At the PBE+D3(BJ) level, LiAlO2 (lithium aluminate) [R3m, rhombohedral] (under 4.5 GPa pressure) shows a CBM effective mass of 0.50 m_0.

At the r2SCAN+D3(BJ) level, CrO3 (chromium trioxide) [Ama2, orthorhombic] (under uniaxial strain of +2% in the [100] direction) (remark: doubtful) shows a CBM effective mass of 5.01 m_0.

At the DFT (PBEsol) level, LiHgPO4 [Pnma, orthorhombic] shows a CBM effective mass of 0.42 m_0.

At the revPBE level, SrFI [P63/mmc] shows a CBM effective mass of 0.38 m_0.